Computed values

r²SCAN+rVV10 predicts that NaAsTe2 (C2) has a formation energy of -0.42 eV per atom.
r2SCAN predicts that the (01-15) surface of Ir3Au2 (R-3m) has a work function of 5.44 eV.
r²SCAN+rVV10 predicts that Na5AuAs2 (P63/mmc) has an average volume per atom of 24.3 A^3/atom.
r2SCAN predicts that the (14-50) Bi6MoO12 surface (R-3) has a surface formation energy of 0.28 J/m².
r2SCAN gives Li2Mg2Ge5O13 (P-1) an ε_elec from r2SCAN of 2.87.
r2SCAN predicts that the (212) ordered Mg0.5Zn0.5Ga surface (P4/mmm) has a surface formation energy of 0.67 J/m².
the Boltzmann equation for a metal (r²SCAN, scaled by Ziman's formula, with PBEsol's spin-orbit correction) predicts that Ca2YAu3 (Cmmm) has a ρ_ph(77 K) from Ziman's formula (r2SCAN, with any SOC correction) of 4.54 micro-ohm cm.
DD-r²SCANH with spin-orbit coupling predicts that Pd2S3 (Pmmn) has a calculated band gap E_g of 0.87 eV.
r2SCAN predicts that DyAl2Si2 (P-3m1) has a r2SCAN resistivity of a square wire of width 8 nm at room temperature, including any spin-orbit correction of 20.3 micro-ohm cm, a Drude relaxation time at room temperature (r2SCAN, with any spin-orbit correction) of 14.3 fs, a ρ_ph(77 K) from Ziman's formula (r2SCAN, with any SOC correction) of 2.06 micro-ohm cm, an ω_p (r2SCAN + SOC correction, if any) of 4.78 eV, a phonon-limited TCR at room temperature of 0.387 % per K and a r2SCAN electrical resistivity anisotropy ratio (max/min, including any SOC correction) of 10.64.
r2SCAN predicts that Na2CN2 (I4/mmm) has an average volume per atom of 17.2 A^3/atom.
Boltzmann equation in r²SCAN+rVV10 predicts that AuTh4Se3 (I4/mmm) has a relative coherence contribution to the lattice thermal conductivity at room temperature (BTE, r2SCAN) of 0.38 % and a mean phonon Γ/ω at room temperature (r2SCAN BTE) of 0.58 %.
r2SCAN gives Pd5AgP (P4/mmm) a median-to-maximum ratio of the plasma frequencies along the three principal axes of 1, a total solar absorptance of a smooth, flat surface of 38 %, a visible light transmittance of a film 10 nm thick of 27 %, a quasi-static Q_LSPR (−ε_1/ε_2) at 633 nm of 0.26, a reflectance at 633 nm of 57 % and a polarised reflectance contrast ΔR at 633 nm of 10 points.
AMSET (on r²SCAN's bands) predicts that Nb3SBr4Cl3 (P3m1) has a photodiode electron mobility μ_n of 3.1 cm²/Vs and a μ_h (photodiode) of 1.3 cm²/Vs.
r2SCAN predicts that NaAu3O4 (P21/c) has a formation energy of -0.50 eV per atom.
r2SCAN gives Sr2OTe (P4/nmm) a shear modulus of 19 GPa and a tensile modulus of 51 GPa.
r²SCANh gives beta-PtO2 (Pnnm) a calculated E_g (direct) of 1.81 eV, a density ρ of 11.88 g/cm³ and a signed distance to the hull of all other phases (positive above) of -173 meV/atom. Experiment gives PtO2 (phase not stated) a density of 10200 kg/m³ (298 K).